Calculated properties

Crystal & Space group & Theory & Remark & Formation energy [eV per atom] & expt. \\
\hline
N$_{6}$Nb$_{3}$Ti$_{2}$W & P3m1, no. 156 & PBEsol & - & -1.25 & - \\
τ-MnAl & P4/mmm & PBEsol & doubtful: it includes the strain energy of another functional's geometry & -0.22 & MnAl (phase not stated): formation enthalpy = -43.4 kJ/mol \\
Hf$_{2}$NbO$_{8}$Ti & Cmm2, no. 35 & WC & doubtful: it includes the strain energy of another functional's geometry & -3.15 & - \\
ScInAl2As4 & P4/mmm & PET-OMAD-S (machine-learned potential) & - & -0.40 & - \\